First-principles data

r²SCAN+rVV10 run on alpha-AlF₃ (011̄2) slab with one surplus AlF₃ formula unit on the surface, reaction Al* + F* + H2(g) → AlH* + HF(g) at the added Al atom (originally bonded to 5 F), 1.92 nm² slab cell (remark: not checked against measurements) finished: ΔE of ligand uptake = 1.75 eV